Crystal & System & Functional & Remark & Binding energy Eb of the arsenic 3d5/2 level with respect to the vacuum level of the surface without adsorbates (calibrated to one measured line) [eV] \\
\hline
bare GaAs(110) & surface As atom (bonded to H and 3 Ga; 0.6 Å below the adsorbate-free surface's top heavy atom) beside the adsorbed product of the step N2H4 → NHNH2* + H* (N2H4 dissociates at a bond to H), coverage 0.74 per nm² & HSE06 ΔSCF on r²SCAN+rVV10 geometries & its lab check passed, but had no case like this; its calibration, in a metal, may not carry over; the product may have lower forms & 46.22 \\